Calculated properties

| crystal | space group | system | theory | remark | result |
|---|---|---|---|---|---|
| wurtzite AlN | P63mc | B on Al's site next to B on Al's site, charge -1, spin 1/2, about C1 symmetry, nucleus: Al with 4 N at 1.89 to 1.92 Å, 3.1 Å from the atom with the most spin | DD-PBE0 on HSE06 geometries | this charge is never the stable one; the isotropic part lacks core polarization | isotropic ²⁷Al hyperfine coupling a 24.7 MHz; axial ²⁷Al hyperfine coupling b (A∥ = a + 2b) 1.58 MHz |
| anatase (TiO2) | - | ruthenium interstitial migration, path: the lowest for long-range travel, charge +2 | DFT-PBEsol | not checked against measurements | lowest principal value of the saddle's elastic dipole less the ground state's orientation average (positive if it expands the crystal) -5.0 eV; middle principal value of the saddle's elastic dipole less the ground state's orientation average (positive if it expands the crystal) -0.1 eV; highest principal value of the saddle's elastic dipole less the ground state's orientation average (positive if it expands the crystal) 8.0 eV |
| amorphous Si2N2O slab with 1.7 NH2, 3.4 OH and 3.4 NH per square nanometre, after adsorbing 5.1 HCl per square nanometre | - | 1.18 nm² cell | rev-vdW-DF2//r²SCAN+rVV10 | a rebuilt layer, which a real surface needn't reach; one patch of a glass that a learned potential made; the starting surface has a lower form | shift of the vacuum level from the unmodified surface (against the potential deep in the slab) 1.03 eV |
| V_N + O near the Al2O3/GaN(0001) interface | - | 0.9 Å into the GaN from interface 2, the N face, (000-1), of GaN against Al2O3 | DFT-r2SCAN | one site in one model; shallow levels aren't counted | stable charge across the gap of GaN 1 e |
| CH3CH2I* → CH3CHI* + H* on Rh(111) at a MeCp precoverage of 1.9 nm⁻² | - | 1.57 nm² cell | r²SCAN+rVV10//rev-vdW-DF2 | the same calculation in rev-vdW-DF2 missed its lab check on clean surfaces' barriers; only an estimate, as no saddle converged; the slab's lower magnetic state isn't used; the clean surface's cell may differ in width; the clean surface's value is doubtful; further bonds break past the saddle; the top lies below the separated reactants or products | energy of the transition state less that on the clean surface, both relative to the gas 0.24 eV |
| diamond cubic Si | Fd-3m | Au on Si's site next to interstitial C, in its lowest form at each charge | DFT-r2SCAN | the spin is unsure | lowest principal value of the elastic dipole (positive if it expands the crystal) (charge 0) -6.9 eV; middle principal value of the elastic dipole (positive if it expands the crystal) (charge 0) 4.0 eV; highest principal value of the elastic dipole (positive if it expands the crystal) (charge 0) 15.0 eV |
| added Cr atom in a-Si3N4 | - | charge 0, mean over cells | DFT-r2SCAN | not checked against measurements; a learned potential made the glass; the guest binds to a flaw of the glass in some cells; the glass settles at the lowest site, which raises the barrier; a lower path may be missing | barrier to migrate 10 Å from its lowest site 3.89 eV |
| cubic ZrC | Fm-3m, cubic | bismuth diffusing by the vacancy mechanism, on C's site, paired with a vacancy of C | DFT-r2SCAN | not checked against measurements; activation energies built on it missed their lab check | migration barrier (in all three dimensions) 3.65 eV; top of the highest hop in which the guest moves (above the lowest guest-vacancy pair) 2.77 eV |
| extra Ge atom in organosilicate glass (SiCOH) with CH2 as a quarter of its bridges | - | charge +2, Fermi level at mid-gap, mean over cells' lowest sites | DD-PBE0 on r²SCAN geometries | not checked against measurements; the glass is a bond-switching model | solution energy (against a free Ge atom) 0.89 eV |
| monoclinic BiSbTe3 | P2/m, monoclinic | niobium-for-bismuth substitution, an ordered alloy | DFT-HSE06 | - | distance from the Nb atom to its nearest neighbour, Te (charge +2) 2.77 Å; displacement of the Nb atom from the lattice site (charge +2) 0.23 Å; distance from the Nb atom to its nearest neighbour, Te (charge +1) 2.80 Å; displacement of the Nb atom from the lattice site (charge +1) 0.22 Å; distance from the Nb atom to its nearest neighbour, Te (charge 0) 2.85 Å; displacement of the Nb atom from the lattice site (charge 0) 0.20 Å |
| gas-phase abstraction Ti(CH3CH(CH3)O)4 + CH3 → Ti(CH3CH(CH3)O)3(CH3C(CH3)O) + CH4 | - | - | ωB97X-D3(BJ) | - | activation entropy at 298 K and 1 bar (from separated reactants, doublet path) -131.2 J/(mol K); zero-point contribution to the activation enthalpy (from separated reactants, doublet path) -3.7 kJ/mol |
| TiN(111)/m-HfO2(001)/TiN(111) stack | - | O atom (bonded to 2 Hf at 2.15 to 2.17 Å and 3 Ti at 2.15 to 2.42 Å; 3.1 Å from the defect's centre; 1.4 Å outside the electrode's outer plane) at interstitial N (1.4 Å outside the electrode's outer plane) in a stack | DFT-r2SCAN | one small model of the interface | Bader charge of O (ground state) -1.48 e |
| aqueous species Cd(C3H4N2)2(H2O)4²⁺ | - | octahedral, singlet, ligand bound by 2 ring N, protonated at ring N ×2; ligand, in any protonation state: pyrazole | ωB97M-V/SMD//B3LYP-D4 with no outer waters | - | lowest Wiberg bond order from Cd to the ligand's ring N 0.16; highest Wiberg bond order from Cd to the ligand's ring N 0.17; lowest Wiberg bond order from Cd to water 0.08; highest Wiberg bond order from Cd to water 0.10 |
| gas-phase protolysis TaH3Cp2 + PH3 → TaH3(PH2)Cp + CpH | - | - | transition-state theory with Eckart tunneling on PBE0-D3(BJ)//ωB97X-D3(BJ) | the same calculation in ωB97M-V missed its lab check on rates | log10 of the rate constant in cm³ molecule⁻¹ s⁻¹ (100 °C, high-pressure limit) -42.4; log10 of the rate constant in cm³ molecule⁻¹ s⁻¹ (200 °C, high-pressure limit) -36.2; log10 of the rate constant in cm³ molecule⁻¹ s⁻¹ (300 °C, high-pressure limit) -32.1; log10 of the rate constant in cm³ molecule⁻¹ s⁻¹ (400 °C, high-pressure limit) -29.2 |
| AlHCp adsorbed on Al/Ru-terminated RuAl(110) | - | - | rev-vdW-DF2 | an adsorbate's ring lies on the surface, and has nearly left its metal; some starts fell apart, so it may be short-lived | shortest bond from adsorbate Al to surface Ru 2.44 Å; shortest bond from adsorbate Al to surface Al 2.57 Å; shortest bond from adsorbate C to surface Ru 2.23 Å; shortest bond from adsorbate H to surface Ru 1.69 Å; longest C-C bond length within the adsorbate 1.53 Å; Al-C bond length within the adsorbate 2.06 Å |
| solid Sr(C9H10BN6)2 (C9H10BN6 has SMILES c1cnn([BH-](n2cccn2)n2cccn2)c1) | - | molecular crystal, space group P21/c, 4 formula units per primitive cell | rev-vdW-DF2 | this method missed its lab check on differences between like compounds; this functional's sublimation energies depend on the pseudopotentials | sublimation enthalpy at 298 K 155.3 kJ/mol |
| gas-phase protolysis NbH3Cp2 + HCl → NbH3CpCl + CpH | - | - | PBE0-D3(BJ)//ωB97X-D3(BJ) | the same calculation in ωB97M-V missed its lab check on transition metals' reaction enthalpies | reaction enthalpy at 298 K 84.2 kJ/mol |
| bare Au(111) | - | band of the skeletal bend at N bonded to two Au and two C (mixed with the rock of CH3 bonded to N; the higher in wavenumber of 2 such; one mode per cell) at the reacting site after the step SiMe3(NMe2) → SiMe3* + NMe2*, 1.2 nm² cell | DFT-PBEsol | not checked against measurements; the real surface's full reconstruction is left out; the product may have lower forms | infrared intensity (per cell, field normal to the surface) 0.2 km/mol |
| INT1 for aqueous HF2⁻/NH4⁺-mediated Si–N cleavage in Si(CH3)2(NH2)–NHSiH3 (SiCN cluster model) | - | 3 further explicit waters, etchant at 1 mol/L, its parts already together, associative path; at this point: adduct | B3LYP-D4/C-PCM | - | Si-N distance (bond to the leaving group) 1.761 Å; Si-F distance (new bond) 1.756 Å; angle between the new bond and the bond to the leaving group 89 degrees |
| clean β-Ga2O3(010) | - | ordered monolayer of the thiol C18H38S (R-SH → RS* + H*, R = octadecyl, H* on a surface anion), 2.91 molecules per nm², 2 per cell | rev-vdW-DF2 | this kind of calculation missed its lab check | monolayer thickness (from the uncoated surface's top atom to the molecules', not counting H) 14.1 Å |
| perovskite SrZrO3 with 1 Zn for Zr and 2 La for Sr in 8 formula units | - | lowest arrangement found, stress-free, space group P1 | DD-PBE0 on r²SCAN+rVV10 geometries | not checked against measurements | calculated band gap 5.04 eV |
| amorphous In-Ga-Zn oxide (In:Ga:Zn = 4:1:1) | - | O atom (bonded to 3 In and 1 Zn; 3.20 Å from the defect) at interstitial H (charge -1; as H on metal; nearest metals Zn at 1.7 Å, In at 1.9 Å, In at 3.1 Å, Zn at 3.2 Å and In at 3.2 Å) | DFT-r2SCAN | such values missed their lab check; a learned potential made the glass; usually not the lowest form at this charge | quadrupole coupling C_Q of ¹⁷O 2.30 MHz; field-gradient asymmetry η 0.75 |
| α-cristobalite SiO2(101) with 4.9 single silanols per nm² | - | band of the O-H stretch of hydrogen-bonded OH bonded to Si (2 modes per cell) at the reacting site before the step Hf-O-H* + ZnEt2 → Hf-O-ZnEt* + C2H6 (earlier: HfCl4 binds at O-H and loses Cl as HCl, then H2O replaces the grafted group's Cl with OH, releasing HCl (three times)), 1.6 nm² cell | r²SCAN+rVV10 | such values missed their lab check in r2SCAN+rVV10; rough for a hydrogen-bonded group | anharmonic wavenumber (Morse estimate) 3072 cm-1 |
| alpha-phase Al2O3 with a clean exposed (1-102) plane | - | ordered monolayer of the phosphonic acid C6H7O3P (R-PO(OH)2 → RPO3H* + H*, R = phenyl, H* on a surface anion), 2.74 molecules per nm², 2 per cell | BEEF-vdW on rev-vdW-DF2 geometries | not checked against measurements; protons moved, so the layer isn't quite the equation's product | reaction energy per molecule (from the uncoated surface and the gas, negative if favourable) -3.78 eV |
| B out-diffusion at the Ru(10-10) surface | - | 1.4 B atoms/nm², from its most stable site up to 2.15 Å deep to that on the surface | r²SCAN+rVV10 + harmonic transition-state theory on rescaled rev-vdW-DF2 geometries and vibrations | not checked against measurements; a host atom moved far off its site | log10 of the rate constant in s⁻¹ (200 °C) 4.7; log10 of the rate constant in s⁻¹ (300 °C) 6.1; log10 of the rate constant in s⁻¹ (400 °C) 7.1 |
| zinc-blende ZnSe | F-43m, cubic | aluminum-for-zinc substitution paired with a nitrogen-for-selenium substitution, charge 0, atom: N with 1 Al at 1.85 Å and 3 Zn at 2.02 Å, part of the defect | PBEsol ΔSCF on r²SCAN geometries | such values missed their lab check | core-level N 1s binding-energy shift (relative to N on Se's site at charge -1) 0.65 eV |
| monoclinic HfO2 | P21/c | Ba on Hf's site next to W on Hf's site, charge -1, spin 1/2, about C1 symmetry, nucleus: W with 6 O at 1.76 to 2.11 Å, part of the defect and with the most spin | DD-PBE0 on HSE06 geometries | transition-metal guests' couplings missed their lab check; much of the isotropic part may be the PAW potential's error; the PAW potential made test molecules' isotropic parts too large; the orbital term is left out, and may be large; the isotropic part lacks core polarization | isotropic ¹⁸³W hyperfine coupling a -201 MHz |
| Ag in place of one Ti atom 1.0 Å below the Si-terminated C49-TiSi2(021) surface | - | axes a < c < b, Ag relaxes off the site | rev-vdW-DF2 | the real surface would probably be partly covered by its own adatoms | height of Ag above the clean surface's top atoms 0.37 Å; displacement of Ag from the lattice site 1.70 Å; distance from Ag to the nearest Si 2.49 Å; Bader charge of Ag -0.18 e; largest displacement of a host atom 0.48 Å |
| an O vacancy with added F near the interface of amorphous Hf0.5Zr0.5O2 on amorphous SiO2 | - | 1.2 Å into the amorphous Hf0.5Zr0.5O2 from interface 1 | DFT-r2SCAN | one site in one model; shallow levels aren't counted | stable charge across the gap of amorphous Hf0.5Zr0.5O2 1 e |
| cubic Nb3Al | Pm-3n, cubic | - | PBEsol + non-self-consistent spin-orbit coupling on rescaled r²SCAN geometries | not checked against measurements | bulk ballistic conductance per area at 300 K (along [100]) 0.904 ×10¹⁵ S/m² |
| substitutional Sr at the Al site in an amorphous Al2O3 stack between Mo(110) electrodes with 6.2 extra O/nm² | - | 2.4 Å from the electrode's outer plane at interface 1, at a site bonded to 5 O, 8.9×10¹³ per cm² | DFT-r2SCAN | one site in one model | number of Bader electrons that the electrode gains from the defect -0.38; length of the Sr atom's shortest bond, to O 2.230 Å; Bader charge of the Sr atom 1.52 e |
| gaseous Cr(CO)4(NH3)⁺ | - | quartet, cation of: amminetetracarbonylchromium | ωB97X-D3(BJ) | a ground state's spin is unsure | zero-point energy 1.902 eV |